* Ti2SiN (space group R-3m, #166), under biaxial strain of +1.5% in the (11-20) plane: PET-OMat-S (machine-learned potential) V/N 13 Å3/atom